DFT results

crystal	space group	system	experimental value	theory	remark	result
Hf₃VN₄	#166	-	-	hybrid DFT (HSE06)	-	density of states N(E) averaged over approximately EF ± 0.4 eV 0.308 states/eV per atom
Pd₃Au₅	#65	-	-	hybrid DFT (HSE06)	-	density of states N(E) averaged over approximately EF ± 0.4 eV 0.286 states/eV per atom
TiMo₂TaS₈	#187	Sb substitutional on Mo (Sb_{Mo}), 1/6 substitution	-	hybrid DFT (HSE06)	-	density of states N(E) averaged over approximately EF ± 0.4 eV 0.298 states/eV per atom
Na₂MnZrSe₄	#10	neutral Zr antisite on the Mn site (Zr_{Mn}), 32-atom simulation cell	-	DFT (r2SCAN)	not the ground state; doubtful: the moment doesn't fit the electron count, so bands are partly filled on this k-mesh	computed largest energy gap near the Fermi level 0.314 eV; computed energy of the lowest unoccupied state relative to the highest occupied state 0.000 eV
ordered Cd₀.₆Zn₀.₄S₀.₆Se₀.₄	#44	-	-	HISS	-	computed minimum direct band gap 2.352 eV
ordered In₀.₇₅Ga₀.₂₅Te₀.₅Se₀.₅	#6	two-dimensional (2D) nanosheet, thickness of 2 layers	-	r²SCAN+D4+SOC	-	computed Eg 1.09 eV
Pd₆Sn₂Te	#189	Pb substitutional on Pd (Pb_{Pd}) (13-fold site), 1/18 substitution	-	hybrid DFT (HSE06)	doubtful: it includes the strain energy of another functional's geometry	substitution energy 2.13 eV
TaNi₂Al₅	#139	Zr substitutional on Ta (Zr_{Ta}), 1/5 substitution	-	DFT (PBEsol)	-	substitution energy -1.16 eV
SrScP	#129	(100) surface, 10.4-Å-thick slab	-	hybrid DFT (HSE06)	doubtful: it includes the strain energy of another functional's geometry	surface energy σ 0.79 J/m^2
ScTaAl₄	#216	neutral Sc antisite on the Al site (Sc_{Al}), 24 atoms per supercell, pure elements as reference	-	DFT (PBEsol)	-	formation enthalpy 1.37 eV
Pt₃AgCu₈	-	thin film exposing the (001) face, slab thickness ca. 13 Å, Miller indices {111} in the underlying cubic lattice, Ni substitution at the outermost Cu positions	-	HISS	doubtful: the cells may differ in a second way, such as a distortion that only some of them made, so their differences needn't come from the stated change	density of states N(E) averaged over approximately EF ± 0.2 eV 0.201 states/eV per atom
indium(III) antimonide-IV	#63	(110) surface, 4.3-Å-thick slab	InSb (F-43m): work function = 4.75 eV (single crystal, (110) face, n-type)	MS1	doubtful: the cells may differ in a second way, such as a distortion that only some of them made, so their differences needn't come from the stated change	work function Φ 4.66 eV
ScZrRh₂	#225	-	-	DFT (PBEsol)	without LO-TO splitting	ω_max(Γ) 245 cm⁻¹
Pd₂Ge	#157	Mn substitutional on Ge (Mn_{Ge}) (site 1 of 2), 1/9 substitution	-	MACE-MPA-0 (machine-learned potential)	-	substitution energy 1.53 eV
ordered Sc₃SiTe₁.₅Se₀.₅	#2	neutral Te antisite on the Sc site (Te_{Sc}) (next to 1 Se, 2 Si and 3 Te), 36-atom simulation cell	-	DFT (PBEsol)	-	density of states N(E) averaged over approximately EF ± 0.4 eV 0.363 states/eV per atom
TaPd	#123	-	-	DFT (PBEsol)	-	formation enthalpy -0.32 eV atom⁻¹
Co₂Cu₂Al	#139	(001) surface, 7.1-Å-thick slab	-	hybrid DFT (HSE06)	doubtful: the run may have ended in a false, metastable or unconverged electronic or spin state	density of states N(E) averaged over approximately EF ± 0.2 eV 0.447 states/eV per atom; spin polarisation in the vicinity of the Fermi level -39.80 %; maximum local spin moment 1.620 μB
TiIn₂	#65	-	-	DFT (PBEsol)	-	atomic volume 19.8 Å^3/atom
Ge₂TiSiO₈	#47	-	-	LAK	-	conduction-band effective mass 1.03 mₑ
Sc₆Ru₅Co	#71	neutral Sc-site vacancy (V_{Sc}) (next to 2 Co and 6 Ru), 24-atom simulation cell	-	HISS	-	density of states N(E) averaged over approximately EF ± 0.4 eV 0.456 states/eV per atom
Cu₂GeSe₂Te	#44	(100) surface, 8.1-Å-thick slab	-	DFT (r2SCAN)	-	electron affinity 4.96 eV
rock-salt tantalum monocarbide	-	Sb substitutional on Ta (Sb_{Ta}), 1/27 substitution	-	HSE03	-	density of states N(E) averaged over approximately EF ± 0.4 eV 0.232 states/eV per atom
V₂Ru₃Ge₂	#160	(11-20) surface, 4.1-Å-thick slab	-	DFT (r2SCAN)	-	work function Φ 4.48 eV
ordered Cd₀.₈Hg₀.₂Te	#8	-	-	WC	doubtful: it includes the strain energy of another functional's geometry	formation enthalpy -0.28 eV atom⁻¹
HfAg₄Zn₅	#123	-	-	DFT (r2SCAN)	-	atomic volume 15.9 Å^3/atom
ZrMoN₂	#62	(010) surface, 4.5-Å-thick slab	-	DFT (PBEsol)	-	surface energy σ 2.53 J/m^2
SbSeO	#5	two-dimensional (2D) nanosheet, thickness of 4 layers	-	rev-vdW-DF2	-	electron affinity 4.11 eV
HfPtPb	-	thin film exposing the (110) face, approx. thickness 11 Å, Ge instead of the outermost Pb	-	DFT (PBEsol)	-	computed Eg 0.00 eV
SrAg6Sn2	P4/mmm	-	-	DFT (PBEsol)	-	density of states N(E) averaged over approximately EF ± 0.4 eV 0.300 states/eV per atom
MgAgBi	#216	(110) surface, 7.0-Å-thick slab	-	HSEsol	doubtful	density of states N(E) averaged over approximately EF ± 0.2 eV 0.121 states/eV per atom
NaFeSO₄F	#2	-	-	DFT (PBEsol)	-	maximum local spin moment 3.376 μB
Nb₂TaVGe₄Sb₄	#107	-	-	hybrid DFT (HSE06)	doubtful: it includes the strain energy of another functional's geometry	excess enthalpy over a mechanical mixture of P4mm NbVGe₂Sb₂ and P4mm NbTaGe₂Sb₂ 6.518 meV/atom